DFT results

r2SCAN meta-GGA predicts that YCu2Zn3 [No. 191] has a ΔE_f of -0.34 eV/atom.
r2SCAN+rVV10 predicts that NaSrBiCl6 [No. 163] has a ΔE_f of -1.96 eV/atom.
r2SCAN meta-GGA gives Ca3Au4Al4 [No. 217] a ΔE_f of -0.69 eV/atom.
r2SCAN meta-GGA predicts that ScPd5Sb [P4/mmm] has a ΔE_f of -0.71 eV/atom.
r2SCAN meta-GGA gives ScPtZn4 [No. 191] a ΔE_f of -0.50 eV/atom.
r2SCAN+rVV10 gives Tl3DyBi2Se6 [No. 12] a ΔE_f of -0.87 eV/atom.
r2SCAN meta-GGA gives Fe7Al3H2 [No. 65] a ΔE_f of -0.13 eV/atom.
r2SCAN+U predicts that MgMn3CrO8 [No. 8] has a ΔE_f of -2.15 eV/atom.